Calculated properties

Ca4PdCu3 in Pmm2, no. 25 by r²SCAN → ε_2 at 3 eV excluding the intraband (Drude) term 5.7, ε_2 at 5 eV excluding the intraband (Drude) term 3.5
Pd2RhSe6 in C2/m, no. 12 by r2SCAN+rVV10 → average QTAIM atomic volume of Pd 15.5 Å^3, average QTAIM atomic volume of Rh 15.4 Å^3, average QTAIM atomic volume of Se 24.4 Å^3
K2LaUS4 in P2/m, no. 10 by r2SCAN+rVV10 → nearest-neighbour U–S distance 2.84 angstrom, nearest-neighbour La–S distance 2.90 angstrom, nearest-neighbour K–S distance 3.19 angstrom
YFe4In in F-43m, no. 216 by r²SCAN → ε_2 at 3 eV excluding the intraband (Drude) term 13, ε_2 at 5 eV excluding the intraband (Drude) term 9.3